Relaxed structures from a DFT study of interstitial F at the Ga core of the 90° Shockley partial in GaAs (F-43m)

They can include metastable forms and reference structures, such as a clean host or a free molecule. Learned potentials proposed many of the starting structures, and made any amorphous part.

The defect in the dipole's cell (As288FGa288, charge -1), relaxed in r2SCAN:
577
Lattice="19.6274 -19.6999 0.0151 21.968 19.6999 -0.0305 0 0 16.0337" pbc="T T T"
As 20.432 -16.822 0.035
Ga 22.713 -15.987 0.03
As 15.676 -13.532 0.023
As 22.62 -13.532 0.015
Ga 17.993 -12.71 0.021
Ga 24.897 -12.668 0.01
As 10.978 -10.251 0.025
As 17.965 -10.249 0.015
Ga 13.311 -9.421 0.006
Ga 20.283 -9.433 0.009
As 20.32 -6.974 0.007
Ga 22.638 -6.151 -0.002
Ga 29.51 -6.196 -0.001
Ga 8.593 -6.123 0.019
Ga 15.701 -6.142 0.006
As 36.225 -3.784 -0.009
As 8.505 -3.66 0.017
As 15.834 -3.685 0.002
Ga 3.81 -2.875 0.031
Ga 18.194 -2.867 0.003
As 18.55 -0.424 0.011
As 38.24 -0.433 -0.006
Ga 7.919 0.458 0.035
As 35.447 2.821 0.02
As 21.153 2.876 -0.005
As 14.378 3.008 0.005
Ga 30.606 3.604 0.043
Ga 23.487 3.707 -0.014
Ga 37.753 3.706 0.01
Ga 16.662 3.761 0.004
As 30.606 6.097 0.012
As 16.719 6.195 0.001
As 23.589 6.163 -0.006
Ga 19.013 7.002 -0.003
Ga 25.922 6.971 -0.005
Ga 32.94 6.955 0.001
As 19.024 9.447 0.001
As 25.95 9.435 -0.003
Ga 14.436 10.218 0.012
Ga 21.324 10.265 -0.003
Ga 28.275 10.256 0.005
As 14.405 12.65 0.041
As 21.281 12.716 0.001
As 28.245 12.724 -0.005
Ga 16.688 13.48 -0.009
Ga 23.583 13.537 -0.002
As 23.476 15.991 -0.001
Ga 18.848 16.802 -0.003
As 3.459 -0.422 0.117
Ga 1.134 0.422 0.074
Ga 31.882 -3.013 0.152
Ga 13.904 0.629 0.292
As 32.445 -0.624 0.621
Ga 11.672 0.61 1.374
As 34.688 -0.607 1.783
As 12.251 -3.578 1.873
As 28.762 -0.471 1.891
Ga 24.333 0.422 1.926
As 10.985 2.932 1.924
As 16.976 -16.819 2.038
Ga 19.275 -15.986 2.036
As 19.163 -13.533 2.023
As 26.047 -13.499 1.993
Ga 14.464 -12.75 2.027
Ga 21.466 -12.712 2.017
As 14.462 -10.264 2.018
As 21.435 -10.258 2.01
As 28.306 -10.254 1.987
Ga 30.617 -9.503 1.994
Ga 9.816 -9.392 2.032
Ga 16.794 -9.435 2.02
Ga 23.735 -9.429 2.007
As 30.603 -7.081 1.992
As 16.836 -6.966 2.024
As 23.765 -6.98 2
As 9.827 -6.897 2.02
Ga 19.173 -6.153 2.013
Ga 26.073 -6.174 1.989
Ga 12.179 -6.061 1.956
As 5.031 -3.67 2.038
As 19.304 -3.693 2.017
As 26.164 -3.72 1.978
Ga 35.1 -3.022 2.01
Ga 21.642 -2.857 1.994
Ga 28.471 -2.928 1.978
Ga 14.694 -2.809 1.986
As 21.976 -0.41 1.984
Ga 17.515 0.419 2.035
Ga 39.261 0.424 2.019
As 4.241 2.875 2.011
As 17.73 2.875 2.008
As 24.646 2.869 1.979
Ga 34.149 3.561 2.012
Ga 20.034 3.707 2.004
Ga 27.026 3.656 1.982
Ga 6.488 3.764 1.979
Ga 13.227 3.832 1.98
As 27.095 6.131 1.991
As 34.097 6.07 2
As 13.28 6.246 2.003
As 20.134 6.162 2.003
Ga 29.442 6.939 2.023
Ga 8.704 7.02 1.954
Ga 15.586 6.995 2.007
Ga 22.446 6.988 2.001
As 15.584 9.426 2.015
As 22.475 9.445 2.004
As 29.463 9.43 2.008
Ga 17.872 10.254 2.008
Ga 24.791 10.268 2.003
As 17.824 12.699 2.012
As 24.763 12.73 2.004
Ga 20.111 13.527 2.005
Ga 27.08 13.566 2.007
As 19.997 15.978 2.005
Ga 22.276 16.815 1.998
As 21.954 19.272 2.012
Ga 32.892 -6.303 2.087
Ga 7.349 -2.79 2.065
As 15.226 -0.399 2.072
Ga 4.67 0.43 2.08
As 31.703 2.762 2.097
As 32.853 -3.882 2.178
As 7.061 -0.328 2.18
Ga 31.03 0.368 2.326
As 11.781 -0.368 3.677
Ga 11.191 -2.757 3.927
Ga 27.668 0.378 3.894
Ga 9.863 3.813 3.944
As 9.851 6.238 3.947
As 20.434 -16.825 4.036
Ga 22.721 -15.994 4.031
As 15.666 -13.548 4.028
As 22.613 -13.544 4.02
Ga 17.985 -12.722 4.024
Ga 24.901 -12.718 4.01
As 10.98 -10.264 4.029
As 17.964 -10.262 4.019
As 24.86 -10.275 4.007
Ga 27.156 -9.477 3.996
Ga 13.301 -9.393 4.015
Ga 20.281 -9.442 4.013
As 20.321 -6.985 4.01
As 27.152 -7.047 3.996
As 13.322 -6.901 3.995
Ga 29.462 -6.332 3.995
Ga 22.634 -6.154 4.002
Ga 15.678 -6.111 4.026
Ga 8.671 -6.006 4.031
As 29.451 -3.922 3.969
As 22.754 -3.701 3.993
As 15.78 -3.643 4.037
As 8.7 -3.494 4.032
Ga 3.777 -2.877 4.026
Ga 25.071 -2.88 3.98
Ga 18.164 -2.847 4.019
As 3.442 -0.421 4.017
As 25.355 -0.428 3.961
As 38.053 -0.433 3.952
Ga 1.111 0.417 4.02
Ga 20.88 0.422 4.02
Ga 35.66 0.395 3.974
As 28.156 2.814 4.007
As 35.402 2.849 4.01
As 14.298 2.874 3.965
As 21.166 2.874 4.001
As 7.583 2.999 3.996
Ga 16.594 3.693 4.005
Ga 23.502 3.699 3.99
Ga 37.734 3.69 3.999
As 16.688 6.146 4.01
As 23.604 6.161 3.997
Ga 32.94 6.938 4.013
Ga 12.143 7.025 4.004
Ga 18.988 6.974 4.007
Ga 25.938 6.979 3.996
As 12.13 9.445 4.002
As 19.008 9.426 4.011
As 25.974 9.452 4
Ga 14.441 10.202 4.027
Ga 21.309 10.255 4.007
Ga 28.304 10.293 4.007
As 21.265 12.709 4.01
As 28.307 12.781 4.002
Ga 16.674 13.504 4.023
Ga 23.567 13.532 4.004
As 23.451 15.986 4.002
Ga 18.826 16.816 4.001
As 36.203 -3.749 4.054
As 18.53 -0.405 4.078
Ga 14.08 0.4 4.064
Ga 30.574 3.61 4.095
As 30.595 6.098 4.052
As 14.415 12.622 4.058
Ga 31.673 -3.05 4.17
Ga 8.091 0.611 4.278
As 31.148 -0.646 4.586
Ga 10.319 0.604 5.352
As 28.875 -0.642 5.748
As 10.952 2.927 5.918
As 16.94 -16.829 6.039
Ga 19.248 -16.002 6.033
As 19.147 -13.545 6.03
As 26.041 -13.503 6.025
Ga 14.498 -12.711 6.034
Ga 21.452 -12.725 6.022
As 21.42 -10.27 6.02
As 28.304 -10.265 5.999
As 14.48 -10.239 6.016
Ga 30.607 -9.483 6.021
Ga 9.819 -9.402 6.035
Ga 16.809 -9.428 6.022
Ga 23.721 -9.445 6.008
As 30.591 -7.063 6.023
As 16.851 -6.967 6.014
As 23.744 -6.998 6.008
As 9.827 -6.906 6.031
Ga 19.184 -6.154 6.014
Ga 26.05 -6.21 6.003
Ga 12.172 -6.055 6.018
As 26.111 -3.764 5.992
As 4.997 -3.705 6.017
As 19.317 -3.699 6.008
As 12.228 -3.565 6.019
Ga 28.412 -3.04 5.958
Ga 21.654 -2.865 6.003
Ga 35.03 -2.9 6.045
Ga 7.298 -2.814 6.009
As 21.996 -0.42 6.008
As 34.709 -0.448 6.022
Ga 4.467 0.417 6.048
Ga 24.318 0.427 5.988
Ga 39.189 0.408 5.985
As 4.23 2.878 6.021
As 17.708 2.869 6.012
As 24.633 2.875 6
Ga 13.244 3.723 5.976
Ga 20.028 3.692 6.003
Ga 26.995 3.684 5.991
Ga 6.491 3.761 6.017
As 27.086 6.15 6.006
As 34.148 6.145 6.019
As 13.263 6.168 5.992
As 20.129 6.151 6.007
Ga 8.706 7.003 5.966
Ga 15.562 6.971 6.015
Ga 22.444 6.975 6.002
Ga 29.431 6.962 6.039
As 15.573 9.409 6.032
As 22.471 9.433 6.006
As 29.459 9.443 6.019
Ga 17.862 10.246 6.014
Ga 24.787 10.251 6.004
As 17.817 12.692 6.024
As 24.749 12.711 6.003
Ga 20.1 13.536 6.01
Ga 27.063 13.539 5.999
As 19.985 15.991 6.011
Ga 22.265 16.823 6.002
As 21.929 19.28 5.974
Ga 32.886 -6.282 6.066
As 32.831 -3.866 6.121
Ga 14.644 -2.781 6.064
As 6.749 -0.4 6.06
Ga 17.343 0.424 6.076
As 31.886 2.839 6.098
Ga 34.223 3.674 6.052
As 14.951 -0.333 6.21
Ga 32.383 0.428 6.348
As 10.203 -0.38 7.675
Ga 10.809 -2.775 7.923
As 25.501 -0.429 7.933
Ga 27.905 0.392 7.87
Ga 9.877 3.781 7.928
As 20.413 -16.829 8.036
Ga 22.696 -15.995 8.024
As 15.669 -13.542 8.042
As 22.607 -13.542 8.025
Ga 17.985 -12.717 8.038
Ga 24.886 -12.683 8.011
As 10.98 -10.259 8.044
As 17.961 -10.254 8.032
As 24.859 -10.249 8.015
Ga 27.164 -9.466 8.005
Ga 13.31 -9.421 8.025
Ga 20.279 -9.437 8.026
As 20.317 -6.978 8.024
As 27.166 -7.031 8.01
As 13.353 -6.943 7.999
Ga 29.462 -6.251 8.022
Ga 22.635 -6.154 8.016
Ga 8.591 -6.125 8.033
Ga 15.702 -6.143 8.022
As 29.477 -3.828 7.996
As 8.499 -3.665 8.027
As 15.836 -3.687 8.014
As 22.759 -3.695 8.012
As 36.179 -3.735 8.044
Ga 3.791 -2.883 8.028
Ga 18.198 -2.868 8.017
Ga 25.082 -2.868 8
As 3.387 -0.435 8.043
As 18.562 -0.425 8.009
As 38.151 -0.43 8.021
Ga 1.064 0.411 8.026
Ga 7.905 0.424 8.024
Ga 20.879 0.423 7.995
As 28.195 2.84 7.97
As 35.423 2.807 8.04
As 7.631 2.894 8
As 21.156 2.872 8.009
As 14.374 3.002 8.01
Ga 23.491 3.702 8.004
Ga 37.724 3.691 8.028
Ga 16.657 3.759 8.016
As 30.605 6.096 8.038
As 9.845 6.208 7.966
As 16.715 6.192 8.02
As 23.592 6.158 8.01
Ga 32.944 6.943 8.031
Ga 12.145 6.989 7.992
Ga 19.01 7 8.012
Ga 25.924 6.967 8.013
As 12.133 9.415 7.998
As 19.02 9.445 8.017
As 25.95 9.43 8.013
Ga 14.428 10.226 8.033
Ga 21.319 10.265 8.01
Ga 28.275 10.251 8.025
As 21.271 12.717 8.01
As 28.243 12.718 8.012
Ga 16.659 13.523 8.02
Ga 23.572 13.534 8.006
As 23.459 15.987 8.002
Ga 18.812 16.816 8.015
Ga 31.739 -3.004 8.12
Ga 35.789 0.328 8.103
Ga 30.601 3.604 8.078
As 14.389 12.659 8.067
Ga 13.913 0.619 8.294
As 32.206 -0.688 8.436
Ga 11.673 0.615 9.345
As 12.243 -3.564 9.873
Ga 24.337 0.417 9.947
As 10.997 2.928 9.903
Ga 19.261 -15.993 10.044
As 19.161 -13.538 10.038
As 26.035 -13.495 10.002
Ga 14.463 -12.754 10.048
Ga 21.461 -12.717 10.03
As 14.464 -10.266 10.035
As 21.43 -10.262 10.028
As 28.308 -10.27 10.007
Ga 30.617 -9.499 10.013
Ga 9.817 -9.395 10.05
Ga 16.795 -9.435 10.038
Ga 23.729 -9.435 10.023
As 30.607 -7.078 10.01
As 16.837 -6.965 10.041
As 23.757 -6.986 10.021
As 9.827 -6.897 10.034
Ga 19.174 -6.152 10.031
Ga 26.063 -6.182 10.012
Ga 12.176 -6.052 9.967
As 5 -3.693 10.047
As 19.306 -3.692 10.034
As 26.151 -3.73 10.008
Ga 21.645 -2.857 10.015
Ga 28.455 -2.938 10
Ga 14.697 -2.811 9.998
As 28.748 -0.485 9.956
As 21.977 -0.41 10.002
Ga 4.519 0.416 10.021
Ga 17.546 0.421 10.037
Ga 39.276 0.411 10.016
As 4.214 2.874 10.014
As 17.734 2.877 10.019
As 24.649 2.867 9.998
Ga 20.038 3.706 10.016
Ga 27.028 3.655 10.002
Ga 6.46 3.772 9.956
Ga 13.24 3.829 9.991
As 27.096 6.13 10.011
As 34.103 6.054 10.029
As 13.278 6.243 10.018
As 20.135 6.16 10.015
Ga 29.447 6.933 10.05
Ga 8.705 6.999 9.97
Ga 15.583 6.999 10.024
Ga 22.446 6.986 10.014
As 15.58 9.431 10.032
As 22.471 9.443 10.016
As 29.464 9.426 10.029
Ga 17.868 10.261 10.02
Ga 24.786 10.262 10.016
As 17.82 12.704 10.019
As 24.749 12.721 10.015
Ga 20.106 13.532 10.015
Ga 27.064 13.548 10.018
As 19.993 15.979 10.008
Ga 22.27 16.813 10.004
As 21.968 19.27 10.007
As 16.966 -16.828 10.051
Ga 32.881 -6.231 10.1
As 32.85 -3.808 10.143
Ga 7.319 -2.843 10.07
Ga 35.085 -2.832 10.057
As 6.865 -0.397 10.058
As 15.267 -0.405 10.053
As 34.628 -0.446 10.09
As 31.726 2.73 10.107
Ga 34.175 3.534 10.058
Ga 31.058 0.323 10.283
As 11.908 -0.394 11.682
Ga 11.211 -2.762 11.946
Ga 27.648 0.386 11.921
Ga 35.944 0.381 11.921
Ga 9.887 3.74 11.924
As 20.424 -16.827 12.05
Ga 22.707 -15.993 12.043
As 15.684 -13.536 12.046
As 22.61 -13.543 12.036
Ga 17.997 -12.713 12.042
Ga 24.896 -12.714 12.023
As 10.98 -10.265 12.047
As 17.97 -10.255 12.037
As 24.861 -10.271 12.023
Ga 27.16 -9.478 12.011
Ga 13.301 -9.393 12.029
Ga 20.285 -9.437 12.032
As 20.323 -6.981 12.03
As 27.158 -7.047 12.014
As 13.322 -6.899 12.006
Ga 29.467 -6.321 12.009
Ga 22.635 -6.153 12.023
Ga 15.678 -6.11 12.043
Ga 8.668 -6.006 12.042
As 29.469 -3.912 11.988
As 22.755 -3.699 12.018
As 36.23 -3.743 12.029
As 8.702 -3.485 12.038
Ga 3.77 -2.886 12.042
Ga 25.071 -2.88 12.009
Ga 18.165 -2.845 12.035
As 3.43 -0.426 12.039
As 25.344 -0.429 11.993
Ga 1.111 0.416 12.033
Ga 20.877 0.424 12.036
As 28.16 2.814 12.027
As 14.314 2.877 11.979
As 21.165 2.875 12.017
As 7.549 3.059 12.009
Ga 16.607 3.699 12.019
Ga 23.501 3.701 12.005
Ga 37.748 3.704 12.024
As 9.843 6.185 11.967
As 16.694 6.15 12.023
As 23.603 6.164 12.012
Ga 32.944 6.935 12.028
Ga 12.133 7.011 12.017
Ga 18.993 6.975 12.018
Ga 25.936 6.982 12.01
As 12.126 9.437 12.019
As 19.011 9.425 12.019
As 25.972 9.454 12.015
Ga 14.434 10.218 12.038
Ga 21.31 10.255 12.02
Ga 28.304 10.294 12.024
As 21.266 12.708 12.02
As 28.303 12.782 12.017
Ga 16.682 13.517 12.03
Ga 23.565 13.529 12.018
As 23.446 15.983 12.014
Ga 18.862 16.815 12.025
As 15.781 -3.641 12.052
As 18.53 -0.402 12.094
As 38.268 -0.43 12.057
Ga 14.186 0.399 12.058
Ga 7.473 0.662 12.136
As 35.453 2.831 12.055
Ga 30.597 3.572 12.104
As 30.605 6.075 12.073
As 14.413 12.647 12.059
Ga 31.696 -3.037 12.164
F 9.275 0.297 12.506
As 31.225 -0.634 12.644
Ga 10.861 0.591 13.621
As 28.912 -0.61 13.753
As 34.882 -0.453 13.947
As 26.036 -13.484 14.046
Ga 14.505 -12.705 14.045
Ga 21.464 -12.717 14.044
As 21.43 -10.262 14.038
As 28.313 -10.265 14.012
As 14.482 -10.234 14.031
Ga 30.614 -9.473 14.037
Ga 9.816 -9.398 14.048
Ga 16.811 -9.424 14.038
Ga 23.73 -9.437 14.027
As 16.85 -6.963 14.032
As 23.756 -6.989 14.027
As 30.608 -7.047 14.035
As 9.824 -6.901 14.045
Ga 19.183 -6.151 14.032
Ga 26.065 -6.196 14.018
Ga 12.175 -6.066 14.033
As 26.142 -3.751 14.014
As 4.995 -3.704 14.037
As 19.313 -3.696 14.027
As 12.24 -3.575 14.036
Ga 28.446 -3.003 13.969
Ga 21.649 -2.863 14.023
Ga 35.098 -2.916 14.025
Ga 7.308 -2.839 14.018
As 21.979 -0.416 14.031
Ga 24.295 0.435 14.005
Ga 39.353 0.429 14.039
As 4.216 2.881 14.041
As 17.711 2.873 14.031
As 24.63 2.88 14.017
As 10.979 2.988 13.959
Ga 20.03 3.696 14.02
Ga 26.993 3.692 14.001
Ga 13.288 3.75 13.997
As 13.275 6.186 14.007
As 20.13 6.155 14.023
As 27.083 6.156 14.021
As 34.155 6.152 14.037
Ga 8.712 6.997 13.981
Ga 15.574 6.982 14.027
Ga 22.444 6.978 14.017
Ga 29.432 6.959 14.047
As 15.578 9.419 14.039
As 22.471 9.436 14.022
As 29.458 9.443 14.033
Ga 17.872 10.241 14.024
Ga 24.787 10.254 14.02
As 17.835 12.682 14.022
As 24.748 12.713 14.02
Ga 20.118 13.528 14.03
Ga 27.062 13.539 14.016
As 20.014 15.978 14.03
Ga 22.292 16.819 14.031
As 22.047 19.283 14.047
As 16.97 -16.823 14.066
Ga 19.267 -15.991 14.061
As 19.162 -13.535 14.05
Ga 32.905 -6.266 14.08
As 32.877 -3.838 14.125
Ga 14.655 -2.778 14.081
As 6.71 -0.418 14.145
Ga 4.42 0.416 14.099
Ga 17.356 0.428 14.103
As 31.93 2.806 14.127
Ga 34.259 3.684 14.051
Ga 6.465 3.786 14.059
As 14.966 -0.328 14.238
Ga 32.621 0.416 14.352
As 10.215 -0.418 15.755
As 25.488 -0.422 15.94
Ga 27.885 0.404 15.857
As 24.877 -10.229 16.034
Ga 27.185 -9.437 16.016
As 27.204 -6.992 16.022
As 13.353 -6.946 16.017
As 22.762 -3.693 16.027
As 29.566 -3.744 16.014
Ga 25.084 -2.863 16.008
Ga 10.834 -2.823 15.953
Ga 20.867 0.427 16.02
Ga 35.93 0.374 15.952
As 28.194 2.847 15.979
As 7.636 2.916 16.019
Ga 9.884 3.795 15.992
As 9.85 6.22 15.987
Ga 12.152 6.994 16.012
As 12.138 9.419 16.012
